| compound | system | method | remark | Franck–Condon relaxation energy in charge state 0 after a vertical transition from charge state -1 [eV] | Huang–Rhys S of the final charge state 0 after a vertical transition at the geometry of charge state -1 | energy of the effective phonon mode at charge 0, 1D configuration coordinate for the 0/-1 transition [meV] | energy of the effective phonon mode at charge -1, 1D configuration coordinate for the 0/-1 transition [meV] |
|---|---|---|---|---|---|---|---|
| monoclinic hafnium(IV) oxide | hydrogen interstitial defect next to a nitrogen interstitial defect, overall spin moment 0 μB when the defect charge is 0, 1 μB when it is -1 | HISS | a lower electronic state was found; one charge is never the lowest (negative U); such values missed their lab check | 3.36 | 54 | 61 | 38 |